Calculated properties

Within r²SCAN, Pd on the Sc site in bixbyite scandium sesquioxide (on the 8a site with 6 O neighbours at a mean 2.12 Å) (remark: the spin is unsure) is found to have a local magnetic moment on the Pd atom in charge state -1, within its PAW sphere of 1.35 Bohr magnetons and a local magnetic moment on the Pd atom in charge state -2, within its PAW sphere of 0.79 Bohr magnetons.